DFT results

At the optB88-vdW//rev-vdW-DF2 level, the reaction Mo((CH3)3CN)(N(CH3)2)2* → Mo(N(CH3)2)2* + (CH3)3CN* on Mo(321) (remark: the same calculation in rev-vdW-DF2 missed its lab check) shows a forward barrier Ea,fwd, referenced to the adsorbed reactant of 0.41 eV.
At the optB88-vdW//rev-vdW-DF2 level, the reaction RuO(Cp)* → Ru(Cp)* + O* on Ru(0001) (remark: the same calculation in rev-vdW-DF2 missed its lab check) shows a forward barrier Ea,fwd, referenced to the adsorbed reactant of 0.14 eV.